First-principles data

α-quartz silica, F–Mg defect pair (F_O–Mg_Si), charge 0, spin 1/2, about C1 symmetry, nucleus: Mg with 3 O at 1.82 to 1.99 Å and 1 F at 1.95 Å, part of the defect, 1.99 Å from the atom with the most spin; DD-PBE0 on HSE06 geometries (remark: HSE06, which gave the structure, may spread the hole too far; the isotropic part lacks core polarization); isotropic hyperfine constant a(²⁵Mg) 3.04 MHz; b(²⁵Mg) = (A∥ − a)/2 -0.29 MHz
MgO (magnesium oxide), C at the O position (C_O), charge +2, spin 1, about C2v symmetry, nucleus: Mg with 5 O at 2.01 to 2.14 Å and 1 C at 2.29 Å, 2.29 Å from the atom with the most spin, mean of 2 alike; r²SCAN on HSE06 geometries (remark: this charge is never the stable one; the isotropic part lacks core polarization); isotropic hyperfine constant a(²⁵Mg) -4.77 MHz; b(²⁵Mg) = (A∥ − a)/2 -1.05 MHz
alpha-Al2O3 [R-3c], Mg on Al's site next to a vacancy of O, charge 0, spin 1/2, about C1 symmetry, nucleus: Mg with 5 O at 1.94 to 2.08 Å, part of the defect, 3.28 Å from the atom with the most spin; hybrid DFT (HSE06) (remark: the isotropic part lacks core polarization); isotropic hyperfine constant a(²⁵Mg) -21.4 MHz; b(²⁵Mg) = (A∥ − a)/2 -2.16 MHz